Calculated properties

[r2SCAN+D3(BJ)] Al4Li9 (space group C2/m), (001) surface plane, 15.5 Å thick film (remark: doubtful: it includes the strain energy of another functional's geometry): surface energy = 0.87 J/m2
[DFT (PBEsol)] AlLiO2 (space group P41212): lattice constant a = 5.171 Å, lattice constant c = 6.258 Å, density = 2.617 g/cm³, mean distance to the nearest neighbour = 1.806 Å, shortest distance between two atoms = 1.761 Å; vs experiment: a = 5.169, c = 6.267 Å (γ), density 2.55 g/cm³ (γ)
[DFT (LDA)] cubic Ag2O (space group Pn-3m), (111) surface plane, 11.1 Å thick film: ionization energy = 5.55 eV
[PET-MAD-S 1.6 (machine-learned potential)] VTa2C3 (space group I4/mmm), (110) surface plane, 8.8 Å thick film: surface energy = 1.52 J/m2
[SCAN] Sn4Cu3O12 (space group Im-3), germanium on the tin site, 25% Ge doping: density of states within about 0.4 eV of the Fermi level = 0.219 states/eV per atom, spin polarisation near the Fermi level = 97.00 %, net spin moment of the cell = 1 μB, largest spin moment on one atom = 0.255 μB
[PET-OMat-S (machine-learned potential)] Pt4Pd2Ge3 (space group Amm2): bulk modulus = 169 GPa
[rev-vdW-DF2] Rh2Ba (space group Fd-3m): density of states within about 0.4 eV of the Fermi level = 1.502 states/eV per atom
[r2SCAN+rVV10] WTaS4 (space group Cm), two-dimensional structure, 1L: work function = 6.00 eV
[DFT (PBE)] ZnPtZr2 (space group P4mm): density of states within about 0.4 eV of the Fermi level = 0.580 states/eV per atom
[DFT (PBE)] Ga3AlN4 (space group P-43m): density = 5.284 g/cm³, mean distance to the nearest neighbour = 1.931 Å, lattice constant a = 4.511 Å, mean distance from Al to its 4 nearest neighbours = 1.908 Å, mean distance from Ga to its 4 nearest neighbours = 1.969 Å
[DFT (PBEsol)] pyrite-type PdAs2, gold on the palladium site, site fraction 1/8: density of states within about 0.4 eV of the Fermi level = 0.259 states/eV per atom
[PET-OMAD-S (machine-learned potential)] SnGe (space group F-43m): elastic Debye temperature = 230.0 K